Simulation summary

Formula	Space group	Case	Functional	Surface energy [J/m2]
AlGaNiPd(110) slab	P4mm	film 6.2 angstroms in thickness	GGA-PBEsol	1.38